DFT results

Crystal	Case	Method	Remark	E_onset(with defect) − E_onset(without defect) for the same atom's O K-edge absorption [eV]	ΔE_centroid (O K-edge XAS, relative to the same atom without the defect) [eV]
amorphous InGaZnO4 of low density (4.75 g/cm³)	O atom (neighbours Zn at 1.91 Å (which has 4 O), In at 2.07 Å (4 O), In at 2.20 Å (5 O); 2.87 Å from the defect) at an O vacancy (charge 0; the missing O was bonded to 3 In; nearest metals In at 1.8 Å, In at 1.9 Å, In at 2.3 Å, Ga at 3.2 Å and Zn at 3.6 Å)	LAK with a full core hole on r2SCAN geometries	such values missed their lab check; a learned potential made the glass	-0.65	0.01
In-Ga-O in the amorphous phase (In:Ga at. ratio 1:5)	O atom (neighbours Ga at 1.82 Å (which has 4 O), Ga at 1.97 Å (4 O), In at 2.10 Å (5 O); 2.28 Å from the defect) at an O vacancy (charge +2; the missing O was bonded to 1 In and 2 Ga; nearest metals Ga at 2.2 Å, In at 2.3 Å, Ga at 2.7 Å, Ga at 2.9 Å and Ga at 3.3 Å)	LAK with a full core hole on r2SCAN geometries	such values missed their lab check; a learned potential made the glass	-1.27	-0.22